First-principles data

CuAuF5 (copper gold fluoride) (P-1)
functional: derived from the RPA on the spins' coupling (on r²SCAN+U's orbitals)
lead of the best antiparallel order over parallel spins by the RPA: 35 meV per magnetic atom

BaSi7P10 (P1)
functional: r2SCAN meta-GGA
energy of formation: -0.37 eV per atom